Computed values

Within r2SCAN, β-Ga2O3 (C2/m) with Ti on 1.67% of the Ga sites (6.3×10²⁰ cm⁻³) (periodic array of neutral dopants, site beside 6 O, at the undoped r2SCAN lattice, site symmetry m) (remark: not checked against measurements) is found to have an average first-shell distance around titanium of 2.042 Å, a length of the shortest bond to titanium of 1.955 Å, a d_max(Ti–NN) of 2.132 Å, a displacement of the Ti atom from its ideal lattice site of 0.02 Å, a total moment μ_tot per dopant of 0.89 Bohr magnetons and an average nearest-neighbor distance of the replaced atom in the undoped crystal of 1.998 Å.